Calculated properties

crystal, functional, remark, "substitution energy (Ni taken from ferromagnetic solid Ni, Mo returned to solid Mo) [eV]"
substitutional Ni at a site 5.2 Å below the Mo(111) surface, rev-vdW-DF2, this method missed its lab check on pure metals, 0.99